crystal	space group	system	theory	remark	specific surface energy [J/m2]
B25C6N25	Pm, No. 6	(1 0 -2)-oriented surface	r2SCAN+rVV10	-	1.1
Cs2SnCl4	I4/mmm, No. 139	(1 0 1)-oriented surface	r2SCAN+rVV10	-	0.2
LiPaO3	R3c, No. 161	(11-26)-oriented surface	DFT-r2SCAN	-	1.1
Cu2BN	P-3m1, No. 164	(0001)-oriented surface	DFT-r2SCAN	-	0.1
Ti3GeO8	P-4m2, No. 115	(1 1 2)-oriented surface	r2SCAN+rVV10	-	1.2
Y6TaO12	R-3, No. 148	(0001)-oriented surface	DFT-r2SCAN	-	0.9
BaCaSi	F-43m, No. 216	(3 3 1)-oriented surface	r2SCAN+rVV10	-	0.6
Cu2AuVSe4	P31, No. 144	(10-11)-oriented surface	DFT-r2SCAN	-	0.4
metaboric acid (HBO2)	P1, No. 1	(0 2 -1)-oriented surface	DFT-r2SCAN	-	0.3
Zr3TiN4	R-3m	(01-15) surface	DFT-r2SCAN	-	1.9
RhCuSi	Pnma, No. 62	(1 0 1)-oriented surface	DFT-r2SCAN	-	1.5
AlTiTe	P4/nmm, No. 129	(0 0 1)-oriented surface	r2SCAN+rVV10	-	0.5
FePtSb6	Pn-3, No. 201	(3 0 1)-oriented surface, spin polarisation off	DFT-r2SCAN	-	1.0
Zn2SeS	R3m, No. 160	(11-20)-oriented surface	r2SCAN+rVV10	-	0.6
Li4Cu2O	P4/nmm, No. 129	(0 0 1)-oriented surface	DFT-r2SCAN	-	0.7
BiSn4PTe4	Pnma	(101) surface	DFT-r2SCAN	-	0.2
Ta13Nb2	P42/mnm, No. 136	(2 2 1)-oriented surface	DFT-r2SCAN	-	2.8
calcium titanate (CaTiO3)	R-3, No. 148	(01-12)-oriented surface	DFT-r2SCAN	-	0.9
CuTeSeI	P21/c, No. 14	(0 0 1)-oriented surface	r2SCAN+rVV10	-	0.2
HgGa2SiP4	I-42m, No. 121	(1 0 1)-oriented surface	DFT-r2SCAN	-	0.9
Ge3W4Te8I6	P312, No. 149	(11-24)-oriented surface	r2SCAN+rVV10	perhaps lowered by a distortion	0.4
BeCo2N2	Pm, No. 6	(1 0 -2)-oriented surface	DFT-r2SCAN	may be polar	1.2
Ca3ReN3	Cmcm	(001) surface	DFT-r2SCAN	-	0.9
Cd2ZnBe7Te10	P-4m2, No. 115	(0 0 1)-oriented surface	r2SCAN+rVV10	-	0.6